PET-OMAD-S+D3(BJ) (machine-learned potential) gives neutral H in an interstitial position (Hᵢ) in 3C-SiC (54-atom cell, C-rich) a formation energy of 1.51 eV. PET-OMAD-S (machine-learned potential) predicts that a neutral Hf vacancy defect (Vac_Hf) in HfMoN₂ in #187 (32-atom cell, from the pure elements) has a formation energy of 3.20 eV. DFT-PBE gives neutral Cu in an interstitial position (Cuᵢ) in Zr₃Ge₃N₈ in #5 (28-atom cell, from the pure elements) a formation energy of 2.47 eV. optB88-vdW gives a neutral As vacancy defect (Vac_As) in In₃As₂Sb in #119 (30-atom cell, from the pure elements) (remark: doubtful: it includes the strain energy of another functional's geometry) a formation energy of 1.88 eV. PBE+D3(BJ) gives neutral F in an interstitial position (Fᵢ) in Mo₂SSe₃ in #156 (24-atom cell, from the pure elements) a formation energy of -0.29 eV. r2SCAN+rVV10 predicts that neutral S on the Se site (S_Se) (site 3 of 3) in W₄S₅Se₃ in #1 (24-atom cell, from the pure elements) (remark: doubtful: it includes the strain energy of another functional's geometry) has a formation energy of -0.61 eV. DFT-PBE predicts that a neutral Ag interstitial in Ag in Fm-3m (27-atom cell, from the pure elements) (remark: doubtful) has a formation energy of 4.16 eV. DFT-PBE predicts that a neutral O vacancy defect (Vac_O) (site 2 of 8) in SiO₂ in #1 (24-atom cell, Si-rich) has a formation energy of 1.40 eV. DFT-r2SCAN gives a neutral P vacancy defect (Vac_P) (site 2 of 5) in a sheet of Ge₅SiAsP₅ (36-atom cell, from the pure elements) (remark: doubtful: it includes the strain energy of another functional's geometry) a formation energy of 2.94 eV. DFT (LDA) predicts that a neutral As vacancy defect (Vac_As) (site 3 of 6) in YSc₃AlInAs₆ in #25 (24-atom cell, from the pure elements) (remark: doubtful: it includes the strain energy of another functional's geometry) has a formation energy of 2.10 eV. MACE-MPA-0 (machine-learned potential) predicts that neutral interstitial Br (Brᵢ) in SrCaPBr in #123 (32-atom cell, from the pure elements) has a formation energy of -0.64 eV. PBEsol+D3(BJ) predicts that neutral interstitial Se (Seᵢ) in Hg₆SeTe₅ in #156 (36-atom cell, from the pure elements) (remark: doubtful: it includes the strain energy of another functional's geometry) has a formation energy of 0.58 eV.